Within hybrid DFT (HSE06), the (100) facet of orthorhombic Zn₂NBr [Pna2₁] (12.4 Å thick layer) is found to have an ionization energy of 6.32 eV.
Within rev-vdW-DF2, the (11-20) surface of Cd5S2Se3 [R3m] (4.2 Å film) is found to have an ionization energy of 5.94 eV.
Within MVS, the (110) facet of tetragonal B₄CO₄ [I-4] (4.0 Å thick layer) is found to have an ionization energy of 7.98 eV.
Within DFT (LDA), the (100) facet of monoclinic GaAgRbF₆ [C2] (11.5 Å thick layer) is found to have an ionization energy of 7.62 eV.
Within DFT-PBEsol, the (010) surface of InGa2BAs4 [Cm] (9.8 Å film) is found to have an ionization energy of 4.92 eV.
A sheet of InGeS3 [P-31m] (1 layer) was studied in PBEsol+D3(BJ), where its ionization energy equals 6.31 eV.
The (11-20) facet of trigonal InNiRbCl₆ [P312] (6.3 Å thick layer) was studied in r2SCAN+rVV10, where its ionization energy equals 7.15 eV.
Within hybrid DFT (HSE06), the (100) facet of tetragonal Rb₂AsOF₅ [I4mm] (11.8 Å thick layer) is found to have an ionization energy of 7.33 eV.
The (010) surface of In2S3 [P21/m] (13.6 Å film) was studied in DFT-PBEsol, where its ionization energy equals 5.90 eV.
A V_{Si}⁰ center in a sheet of SiAsS (periodic cell with 36 atoms) was studied in DFT (r2SCAN), where its ionization energy equals 5.73 eV.
Within DFT (r2SCAN), the (010) facet of monoclinic ZrMg₂O₄ [C2/m] (6.6 Å thick layer) is found to have an ionization energy of 5.46 eV.
Within DFT-PBEsol, the (111) facet of cubic PtK₂ [Fm-3m] (8.6 Å thick layer) is found to have an ionization energy of 2.92 eV.